Computed values

At the r²SCAN+rVV10 on rescaled r²SCAN geometries level, the bound vacancy–carbon pair in cubic copper (Fm-3m, No. 225) (C 5-fold coordinated to Cu, vacancy creation included, relative to C in diamond) (remark: not checked against measurements) shows a dissolution energy neglecting zero-point vibrations of 3.70 eV.